Crystal  Symmetry  Case  Functional  Quadrupole coupling eQVzz/h of ⁶⁹Ga [MHz]  Net spin on the atom (in its Voronoi cell) [electrons]
wurtzite GaN  P63mc  Mn on Ga's site next to interstitial Be, charge +2, spin 2, about Cs symmetry, nucleus: Ga with 4 N at 1.94 to 1.95 Å, 3.18 Å from the atom with the most spin, mean of 2 alike  r²SCAN on HSE06 geometries  3.60  0.011